DFT results

crystal, space group, case, experimental value, method, result
aluminium monoxycarbide (Al₂CO), I4̄2d, (110) facet, -, r²SCAN, surface energy 2.05 J/m2
alpha-BiBO, C2, -, density 4.9 g/cm³, r²SCAN, density 4.93 g/cm³; energy above competing phases 12 meV/atom; cohesive energy 6.09 eV/atom
Zr₄Si₃As₄Te, Pmm2, -, -, r²SCAN, net moment 0.00 μB/atom
AlZn₂CuZrHf, Cm, -, -, r²SCAN, bulk modulus 124 GPa